| Formula | Symmetry | System | Functional | Remark | Result |
|---|---|---|---|---|---|
| iridium (Ir) | - | Ag_Ir, doped with 6.25% silver | rev-vdW-DF2 | - | density of states within about 0.4 eV of the Fermi level 0.987 states/eV per atom |
| Cu8HgMgP4 | C2/m, No. 12 | - | DFT-LDA | doubtful: the cells may differ in a second way, such as a distortion that only some of them made, so their differences needn't come from the stated change | density of states within about 0.4 eV of the Fermi level 0.235 states/eV per atom |
| Nb2MoVS8 | Pmm2 | As substituting for S (next to 1 Mo and 2 Nb), 6.25% As | rVV10 | - | density of states within about 0.4 eV of the Fermi level 0.550 states/eV per atom; spin polarisation near the Fermi level -13.11 %; net spin moment of the cell 3.367 μB; largest spin moment on one atom 0.972 μB |
| SnTi2 | P63/mmc, No. 194 | - | LAK | - | density of states within about 0.4 eV of the Fermi level 0.772 states/eV per atom |
| AsBi2PSc4 | P2/m, No. 10 | V_Sc[0] (next to 2 As, 3 Bi and 1 P), periodic cell with 32 atoms | GGA-PBEsol | - | density of states within about 0.4 eV of the Fermi level 0.419 states/eV per atom |
| nickel selenide (NiSe) | P-3m1, No. 164 | - | MS1 | - | density of states within about 0.4 eV of the Fermi level 0.805 states/eV per atom |
| AlC2Hf | P4/mmm, No. 123 | Sn_Al, substitution level 1/8 | HSE | - | density of states within about 0.4 eV of the Fermi level 0.429 states/eV per atom |
| C2Hf3N | P-3m1, No. 164 | - | optB88-vdW | - | density of states within about 0.4 eV of the Fermi level 0.159 states/eV per atom |